Computed values

## the reaction Ru(Me-amd)2(CO)2* → Ru(CH3NC(CH3)NCH2)(Me-amd)(CO)2* + H* on Ru(0001) precovered with 5.7 NH per nm², 1.59 nm² cell, Me-amd: N,N'-dimethylacetamidinate
r2SCAN+rVV10//rev-vdW-DF2 results
remark: the same calculation in rev-vdW-DF2 missed its lab check on clean surfaces' barriers; the clean surface was searched harder than the layer
energy of the transition state less that on the clean surface, both relative to the gas: 1.42 eV